Formula; Symmetry; Case; Functional; Remark; Result
NiAs-type MoN; P63/mmc; -4.5% uniaxial strain along [1-100]; PBE; -; lowest ω_opt(Γ) (< 0 if imaginary) 138.1 cm-1
tetragonal lead zirconate titanate 50/50; P4mm; -; PBE; -; mean atomic volume 14.2 A^3/atom
monoclinic NiCo₄Rh; Cm; +2% biaxial strain in the (001) plane; PBE; -; magnetization M 1.37 μ_B/atom
rhombohedral HfPbSc₂O₆; R-3; at 3 GPa; PBEsol; -; computed Eg^dir 3.239 eV
hexagonal AlScBi₂O₆; P-6m2; -; rSCAN; -; computed Eg 1.59 eV
SbTe3; R3m; at 4 GPa; PBE+D3; -; "mean density of states in a window of roughly ±0.2 eV centred on EF 0.606 states/eV per atom; average Fermi velocity 8.004 10⁵ m/s"
trigonal HgCdSSe; P3m1; -2% biaxial strain in the (0001) plane; optB88-vdW; -; computed Eg 0.00 eV
trigonal ScGe₂SbS₅; P3m1; -; GW (G0W0 from PBE); -; computed Eg 0.99 eV
trigonal Bi₂SnSb₂Te₇; P-3m1; at 1 GPa; PBE+D3(BJ); -; relative volume change -2.216 %
trigonal Al₂W₃Hf₃C₄; P-3m1; -; PET-OMat-S (machine-learned potential); -; stiffness matrix element C44 141.9 GPa
orthorhombic NbCu₃S₂Te₂; Cmm2; -; PBE; -; computed Eg 0.00 eV
monoclinic aluminium monoselenide; C2/m; -; r²SCAN+D3(BJ); without LO-TO splitting; highest-frequency Γ mode without LO–TO splitting 472 cm-1